Fe3Ga2 in R-3m, (10-11) surface, 10.1 Å film
functional: DFT-PBEsol
calculated energy gap: 0.0 eV

tetragonal LiCdPSe4(100) in I-4, no. 82, film 9.3 angstroms in thickness
functional: MGGAC
calculated Eg (direct): 2.827 eV

monoclinic KICl2(001) in C2/c, no. 15, film 8.7 angstroms in thickness
functional: hybrid DFT (HSE06)
surface energy per unit area: 0.1 J m-2

triclinic MoV3S8 in P1, no. 1, N_S center (site 5 of 8), substituted fraction x = 1/16
functional: r2SCAN+D3(BJ)
DOS within ~0.4 eV of EF: 0.304 states/eV per atom
spin polarisation in the vicinity of the Fermi level: -2.35 %
total spin magnetic moment of the cell: 4.377 μB
highest spin moment of any atom: 0.970 μB

SrGeSe3 in C2/m, (001) surface, 9.4 Å film
functional: hybrid DFT (HSE06)
IP: 5.7 eV

tetragonal Cu3InSe4 in I-42m, no. 121
functional: SevenNet-0 (machine-learned potential)
c44: 18.79 GPa
polycrystalline Poisson's ratio ν (Hill average): 0.400
polycrystalline longitudinal sound velocity: 3.683 km s⁻¹
speed of sound (shear waves, polycrystal): 1.506 km s⁻¹
θD^el: 178.1 K

TiMo2NbC4 in C2/m, (010) surface, 4.6 Å film
functional: hybrid DFT (HSE06)
calculated energy gap: 0.0 eV

rhombohedral Ti5Ga2C3 in R-3m, no. 166, Zn_Ga center, substituted fraction x = 1/8
functional: DFT-PBEsol
DOS within ~0.4 eV of EF: 0.385 states/eV per atom

orthorhombic Hf9In2Ga25 in Imm2, no. 44, intermediate pair configuration
functional: DFT (r2SCAN)
DOS within ~0.4 eV of EF: 0.254 states/eV per atom
pair association energy (negative favors association): -0.058 eV

MgYAuAg, (110) slab, approximately 7 Å thick
functional: DFT (r2SCAN)
WF: 3.5 eV

tetragonal LiLa2CuO2S2 in P-4m2, no. 115, neutral Vac_Cu center, supercell of 32 atoms
functional: DFT-PBEsol
mean radial shift ⟨Δr⟩ of the defect's first neighbours (negative if inward): 0.113 Å
largest displacement of a host atom: 0.123 Å

trigonal CoAl5 in P-3m1, no. 164
functional: DFT (LDA)
calculated energy gap: 0.0 eV